{"compound": "Fe4Si (100) surface", "space_group": "I4/m, #87", "method": "r2SCAN", "WF [eV]": 4.07}
{"compound": "YAu (110) surface", "space_group": "Cmcm, #63", "method": "r²SCAN+rVV10", "WF [eV]": 3.90}
{"compound": "HfTa2N4 (023) surface", "space_group": "Cmcm, #63", "method": "r2SCAN", "WF [eV]": 3.93}
{"compound": "NdMn2Si2", "space_group": "I4/mmm", "system": "(001) surface", "method": "r2SCAN", "WF [eV]": 2.49}
{"compound": "V2Fe3Pt3 (112) surface", "space_group": "Pmmm, #47", "method": "r2SCAN", "WF [eV]": 4.91}
{"compound": "ScNiP", "space_group": "Pnma", "system": "(101) surface, no spin", "method": "r2SCAN", "WF [eV]": 3.12}
{"compound": "La3TeS2 (10-12) surface", "space_group": "P-3m1, #164", "method": "PBEsol", "WF [eV]": 2.56}
{"compound": "Ta7Mo5", "space_group": "Cmmm", "system": "(041) surface", "method": "r2SCAN", "WF [eV]": 4.39}